Calculated properties

r²SCAN predicts that a C vacancy with added 2 H near the interface of nitrided SiO2 on the polar faces of 4H-SiC (3.8 Å into the 4H-SiC from interface 1, the Si face, (0001), of 4H-SiC against nitrided SiO2) (remark: one site in one model; not checked against measurements) has a total detachment energy of 2 H to free atoms at unchanged charge state +2 of 4.96 eV, a total detachment energy of 2 H to free atoms at unchanged charge state +1 of 4.94 eV, a total detachment energy of 2 H to free atoms at unchanged charge state 0 of 4.96 eV, a total detachment energy of 2 H to free atoms at unchanged charge state -1 of 4.60 eV, a total detachment energy of 2 H to free atoms at unchanged charge state -2 of 4.08 eV and a binding energy (positive if bound) relative to 2 free H atoms (Fermi level at the VBM of 4H-SiC) of 4.96 eV.

HISS predicts that an O-vacancy–2H complex near the interface of a SiO₂ overlayer on GaN(11̄00) (0.7 Å into the amorphous SiO2 from interface 1) (remark: one site in one model; includes a wider rearrangement of the stack; not checked against measurements) has a total detachment energy of 2 H to free atoms at unchanged charge state +2 of 7.66 eV and a binding energy relative to 2 atomic H (positive if bound), Fermi level at the center of the GaN bandgap of 5.73 eV.

r²SCAN gives V_O with 2 added H near the a-ZrO₂/a-Al₂O₃ interface (0.1 Å into the amorphous Al2O3 from interface 1) (remark: one site in one model; the defect moves or rebonds away from this site; not checked against measurements) a total detachment energy of 2 H to free atoms at unchanged charge state +1 of 3.44 eV and an energy required to remove 2 H as free atoms, with EF at the CBM of amorphous ZrO₂ of 5.54 eV.

HISS predicts that a regular Si-Si bond with 2 added H atoms near the SiO₂/Si₀.₅Ge₀.₅(001) interface, Si₀.₅Ge₀.₅ strained to Si (1.6 Å into the Si0.5Ge0.5 from interface 1) (remark: one site in one model; the passivant doesn't stay bonded at the defect; the defect moves or rebonds away from this site; its rebonding leaves an atom further out short of a bond; its depth differs with its charge; not checked against measurements) has a total detachment energy of 2 H to free atoms at unchanged charge state +1 of 3.93 eV.

HISS predicts that a Ga vacancy with added 2 H near the interface of Al2O3 on GaN(0001) (0.8 Å into the GaN from interface 1, the Ga face, (0001), of GaN against Al2O3) (remark: one site in one model; the defect moves or rebonds away from this site; includes a wider rearrangement of the stack; a broken-symmetry spin state; not checked against measurements) has a total detachment energy of 2 H to free atoms at unchanged charge state +1 of 8.29 eV.

r²SCAN predicts that a V_O–2H complex near the a-Al₂O₃/β-Ga₂O₃(2̄01) interface (3.1 Å into the amorphous Al2O3 from interface 1) (remark: one site in one model; a lower structure may be missing; the passivant doesn't stay bonded at the defect; its depth differs with its charge; not checked against measurements) has a binding energy (positive if bound) relative to 2 free H atoms (Fermi level at the VBM of β-Ga2O3) of 8.99 eV and a binding energy (positive if bound) relative to 2 free H atoms (Fermi level at mid-gap of β-Ga2O3) of 5.97 eV.

HSE gives a V_O–2H complex near the a-SiO₂/β-Ga₂O₃(2̄01) interface (1.0 Å into the β-Ga2O3 from interface 1) (remark: one site in one model; the passivant doesn't stay bonded at the defect; a nearby site is lower; a lower state of another sort isn't counted; includes a wider rearrangement of the stack; its depth differs with its charge; not checked against measurements) a binding energy (positive if bound) relative to 2 free H atoms (Fermi level at the VBM of β-Ga2O3) of 11.01 eV.

HSE06+D3(BJ) gives a regular Sn-Al bond with added 2 H near the interface of amorphous Al2O3 on SnO(001) (0.7 Å into the SnO from interface 1) (remark: one site in one model; not checked against measurements) a total detachment energy of 2 H to free atoms at unchanged charge state 0 of 3.47 eV.

r²SCAN gives V_O with 2 added H near the a-Al₂O₃/a-SiO₂ interface (5.2 Å into the amorphous Al2O3 from interface 1) (remark: one site in one model; not checked against measurements) a total detachment energy of 2 H to free atoms at unchanged charge state 0 of 6.13 eV and an energy required to remove 2 H as free atoms, with EF at the CBM of amorphous Al₂O₃ of 5.84 eV.

r²SCAN gives V_O with 2 added H near the a-Hf₀.₅Zr₀.₅O₂/a-SiO₂ interface (1.2 Å into the amorphous Hf0.5Zr0.5O2 from interface 1) (remark: one site in one model; a nearby site is lower; a lower state of another sort isn't counted; a lower structure may be missing; the passivant doesn't stay bonded at the defect; its depth differs with its charge; not checked against measurements) a total energy gain from adding 2 free H atoms, with the Fermi level at the top of the valence band of amorphous Hf₀.₅Zr₀.₅O₂ of 8.61 eV.

HSE predicts that an O vacancy with added 2 H near the interface of SiO2 on Si(001) (model 2) (0.2 Å into the amorphous SiO2 from interface 1) (remark: one site in one model; not checked against measurements) has a total detachment energy of 2 H to free atoms at unchanged charge state +2 of 5.88 eV, a total detachment energy of 2 H to free atoms at unchanged charge state +1 of 6.00 eV, a total detachment energy of 2 H to free atoms at unchanged charge state 0 of 5.65 eV, a binding energy relative to 2 free H atoms (positive if bound), Fermi level at the VBM of Si of 5.65 eV, a binding energy relative to 2 free H atoms (positive if bound), Fermi level at mid-gap of Si of 5.65 eV and an Eb(2 H), free-atom reference, positive if bound, EF at EC(Si) of 5.65 eV.

HSE gives an O vacancy complexed with 2 H near the Al₂O₃/Ga-terminated GaAs(001) heterointerface (0.1 Å into the amorphous Al2O3 from interface 1, the upper cation-terminated (001) face of GaAs against Al2O3) (remark: one site in one model; includes a wider rearrangement of the stack; a lower structure may be missing; not checked against measurements) a total detachment energy of 2 H to free atoms at unchanged charge state +2 of 3.66 eV, a binding energy relative to 2 atomic H (positive if bound), Fermi level at the center of the GaAs bandgap of 3.66 eV and an Eb(2 H), free-atom reference, positive if bound, EF at EC(GaAs) of 4.29 eV.